First-principles data

According to PBEsol, Ga3N2Sb (#146) has a volume per atom of 17 A^3/atom.
At the PBEsol level, AgCu3Al6 (P3m1) shows a lowest optical phonon frequency at Γ (imaginary shown as negative) of 69.12 1/cm.
According to HSE06, Cu4PdSn (C2) has a N(E) within ~0.2 eV of E_F of 0.204 states/eV per atom.
According to PBEsol, Ti6IrBi (#200) (at 6 GPa) (remark: doubtful: the average over energy may be far from the value at the Fermi level itself, and can even change the other way) has a N(E) within ~0.2 eV of E_F of 1.100 states/eV per atom.
At the PBEsol level, HfCrPt6 (#123) shows a volume per atom of 15 A^3/atom.
According to optPBE-vdW, Pt2Co3In3 (#189) has a N(E) within ~0.2 eV of E_F of 0.955 states/eV per atom, a spin polarization around the Fermi energy of -71.16 % and a largest atomic spin magnetic moment of 1.309 μB.
At the r2SCAN level, CaMgAg3AuIn2 (#160) (R3m order with 50% unlike pairs) (remark: doubtful: it includes the strain energy of another functional's geometry) shows an energy relative to the ordered Cm structure of -12.73 meV per atom.
According to rVV10, C18H16N2O4 (#2) has an E_f of -0.3 eV per atom.
At the PBEsol level, Ag2AuAl (#123) shows an E_f of -0.1 eV per atom.
According to PBEsol, Au2SnSb (#74) has a computed bandgap of 0.0 eV.
At the HSE06 level, FeCo3Pd (#1) (P1 order) shows a N(E) within ~0.4 eV of E_F of 0.317 states/eV per atom, a spin polarization around the Fermi energy of -36.66 % and a largest atomic spin magnetic moment of 3.291 μB.
At the PBEsol+DMFT level, C38-type MnAlGe shows a maximum dynamically screened moment of a d shell in the paramagnetic state of 1.806 μB and a largest instantaneous d-shell moment m_inst of 2.489 μB.
At the PBEsol level, TaVCo4Mo2 (#115) shows a volume per atom of 13 A^3/atom.
According to optB88-vdW, VSSe (#8) has a N(E) within ~0.2 eV of E_F of 0.461 states/eV per atom, a spin polarization around the Fermi energy of -54.83 % and a largest atomic spin magnetic moment of 0.917 μB.
According to LDA, Ge4Si7C (#156) (+1.5% biaxial strain in the (0001) plane, other dimensions held) has a strain energy of 5.813 meV per atom and an average in-plane normal stress (+ tensile, − compressive) of 3.209 GPa.
At the r2SCAN level, MnCoGe (#62) shows a volume per atom of 13 A^3/atom.